Simulation summary

With DFT-HSE06, we obtain for monoclinic Hf₄Zn₂Cd₅ (No. 10) (on the lattice of Hf4Zn2In5) a theoretical band gap of 0.00 eV.
With DFT-r2SCAN, we obtain for orthorhombic TiRu₆Al₅ (No. 65) a volume of 13.5 Å³/atom.
With DFT-HSE06, we obtain for orthorhombic RbPbIBr₂ (No. 36) a volume of 40.2 Å³/atom.
Calculations on tetragonal ZrPd₅In (No. 123) with DFT-HSE06 yield an elastic constant C33 of 179.5 GPa, an elastic constant C44 of 79.10 GPa, a Poisson's ratio (Hill average) of 0.318, a longitudinal speed of sound in a polycrystal of 4.668 km/s, a transverse speed of sound in a polycrystal of 2.410 km/s and an elastic Debye temperature of 310.5 K.